Simulation summary

Within GFN1-xTB (tight binding), Ga3AlN4 (R3m) (+1.6% uniaxial strain along [11-20]) is found to have a lowest zone-centre optic mode frequency (negative when imaginary) of 74.21 cm^-1.